{"compound": "θ-Al2Cu", "system": "isolated Ti solute atom", "method": "r²SCAN", "remark": "it replaces Al", "E_bind of the solute with its most strongly bound neighboring vacancy [eV]": 0.83}